* bare Al(111), ordered monolayer of the sulfonic acid C12H26O3S (R-SO3H → RSO3* + ½ H2, R = dodecyl), 3.63 molecules per nm², 1 per cell: rev-vdW-DF2 (remark: this kind of calculation missed its lab check) height of the monolayer's topmost atom above that of the uncoated surface, excluding hydrogen atoms 13.5 Å
* clean rutile SnO2(110) slab, ordered monolayer of the carboxylic acid C7H6O2 (R-COOH → RCOO* + H*, R = phenyl, H* on a surface anion), 2-molecule cell, 4.66 molecules/nm²: rev-vdW-DF2 (remark: this kind of calculation missed its lab check; sensitive to the slab's thickness) height of the monolayer's topmost atom above that of the uncoated surface, excluding hydrogen atoms 5.4 Å
* bare Ga2O3(010) in its β phase, ordered monolayer of the carboxylic acid C11H5F17O2 (R-COOH → RCOO* + H*, R = 1H,1H,2H,2H-perfluorodecyl, H* on a surface anion), 2-molecule cell, 2.91 molecules/nm²: rev-vdW-DF2 (remark: this kind of calculation missed its lab check) height of the monolayer's topmost atom above that of the uncoated surface, excluding hydrogen atoms 12.2 Å
* clean Ag(111), ordered monolayer of the carboxylic acid C8H8O2 (R-COOH → RCOO* + ½ H2, R = benzyl), 1-molecule cell, 3.47 molecules/nm²: rev-vdW-DF2 (remark: this kind of calculation missed its lab check) height of the monolayer's topmost atom above that of the uncoated surface, excluding hydrogen atoms 6.5 Å